Computed values

We ran r2SCAN meta-GGA on OPbRa3 (P6_3/mmc) (temperature: 300, doping: 18) and found that its Nv*K* at room temperature and an electron density of 10¹⁸/cm³ is 1.8, its n-type PF_best/PF_worst at room temperature and the optimal doping for the best axis is 2.8, its Fermi surface complexity factor at a hole concentration of 10¹⁸ cm⁻³ and 300 K is 1.7, its peak σS² along the most favourable axis relative to σS² along the least favourable axis at equal p-type doping (300 K) is 3.7 and its two-signed thermoelectric power at room temperature is -72 uV/K.
We ran Eliashberg theory (on r²SCAN's linear response, with PBEsol's spin-orbit correction) on BRe2 (C2/m) (spin-orbit: if heavy) and found that its isotropic Eliashberg Tc is 0.0 K, its superconducting transition temperature from anisotropic Eliashberg theory in r2SCAN, including any correction for spin-orbit coupling is 0.0 K, its electron-phonon coupling constant is 0.33, its ω_log (r2SCAN, with any SOC correction) is 23.7 meV, its Sommerfeld coefficient γ (r2SCAN, SOC-corrected where applicable) is 2.73 mJ/(mol K²) and its λ⟨ω²⟩ (r2SCAN, with any SOC correction) is 387 meV². Measurements on BRe2 (hexagonal) find a superconducting temperature of 2.8 K.